DFT results

When the (210) surface of Sc2MnRh5B2 [P4/mbm] (ending in ScMnRh (out of Sc2MnRh3) over Sc) is calculated with DFT (r2SCAN), the vacuum work function is 3.91 eV.
We ran DFT (r2SCAN) on the (201) surface of Zr2Au2In [P4/mbm] (ending in Au over Zr) and found that its vacuum work function is 4.04 eV.
When the (001) surface of HfSi [Cmcm] (ending in HfSi over HfSi) is calculated with DFT (r2SCAN), the vacuum work function is 3.66 eV.
When Sc4ZrN5(011) [Immm] (N termination above Zr) is calculated with DFT (r2SCAN), the vacuum work function is 3.83 eV.
We ran DFT (r2SCAN) on PrV2Al20(111) [Fd-3m] (3 Al termination above 3 Al and 6 Al) and found that its vacuum work function is 4.47 eV.
When the (100) surface of ZrP2 [Pnma] (ending in 2 P over Zr) is calculated with DFT (r2SCAN), the vacuum work function is 4.32 eV.
When LuNi4Au(100) [F-43m] (Au termination above 2 Ni) is calculated with DFT (r2SCAN), the vacuum work function is 4.90 eV.
We ran DFT (r2SCAN) on LaTiAsO2(001) [Cmcm] (a half-occupied layer of O termination above LaAs) and found that its vacuum work function is 4.00 eV.
When Pd2In(100) [Pnma] (Pd termination above Pd and In) is calculated with DFT (r2SCAN), the vacuum work function is 4.30 eV.
We ran DFT (r2SCAN) on rhombohedral Y2Co17(01-12) (a half-occupied layer of Co termination above YCo) and found that its vacuum work function is 3.90 eV.
When GaGeSb(0001) [P-3m1] (Ga termination above Sb) is calculated with r2SCAN+rVV10, the vacuum work function is 4.49 eV.
We ran DFT (r2SCAN) on the (100) surface of Ag2Te4O11 [P-1] (ending in O (out of AgTeO4) over half a plane of Ag2Te2, O, O, AgTeO3 (out of AgTeO4) and 3 O) and found that its vacuum work function is 5.99 eV.
When CaAuSb(10-10) [P63mc] (AuSb termination above 2 Ca) is calculated with DFT (r2SCAN), the vacuum work function is 4.02 eV.
When Pr2Ni2Sn(101) [Immm] (a half-occupied layer of Sn termination above Pr) is calculated with DFT (r2SCAN), the vacuum work function is 3.35 eV.
We ran DFT (r2SCAN) on MnBe2(10-11) [P63/mmc] (a half-occupied layer of Mn termination above MnBe) and found that its vacuum work function is 4.44 eV.
We ran DFT (r2SCAN) on L12 NbRh3(100) (NbRh termination above 2 Rh) and found that its vacuum work function is 4.77 eV.
When Co2VSi(110) [Fm-3m] (Co2VSi termination above Co2VSi) is calculated with DFT (r2SCAN), the vacuum work function is 4.65 eV.
When Tm3Ni6Al2(211) [Im-3m] (a half-occupied layer of Al termination above Tm) is calculated with DFT (r2SCAN), the vacuum work function is 3.25 eV.
We ran DFT (r2SCAN) on CaRh2Si2(101) [I4/mmm] (Ca termination above Rh) and found that its vacuum work function is 2.52 eV.
We ran DFT (r2SCAN) on V4ZnGeC2(10-10) [P-6m2] (Zn (out of V2Zn) termination above 2 V (out of V2Ge) and 2 C) and found that its vacuum work function is 4.13 eV.
When the (100) surface of L12 TiZn3 [Pm-3m] (ending in TiZn over 2 Zn) is calculated with DFT (r2SCAN), the vacuum work function is 4.07 eV.
We ran DFT (r2SCAN) on the (100) surface of half-Heusler TiPtGe [F-43m] (ending in Pt over TiGe) and found that its vacuum work function is 4.43 eV.
We ran DFT (r2SCAN) on RhGa3(100) [P42/mnm] (2 Ga termination above Rh) and found that its vacuum work function is 4.02 eV.
We ran DFT (r2SCAN) on MnFe6Ga(10-11) [P-6m2] (2 Fe termination above 2 Fe and FeGa) and found that its vacuum work function is 4.13 eV.